Simulation summary

At the r²SCAN with semicore states level, an O atom (bonded to 1 In and 2 Zn at 1.85 to 2.07 Å) in amorphous InGaZnO4 of low density (4.75 g/cm³) (defect-free, quenched sample 3) (remark: such values missed their lab check; a learned potential made the glass) shows a nuclear quadrupole coupling constant C_Q of ¹⁷O of 4.86 MHz.